First-principles data

1. MgS4SeZn4 (R3m, no. 160): PET-MAD-S 1.6 (machine-learned potential) lowest q = 0 optical phonon frequency ν_opt (minus sign if imaginary) 41.97 cm^-1
2. t-Te, biaxial ε_∥ = -2%, (0001) plane: PBEsol+D3(BJ) lowest q = 0 optical phonon frequency ν_opt (minus sign if imaginary) 66.25 cm^-1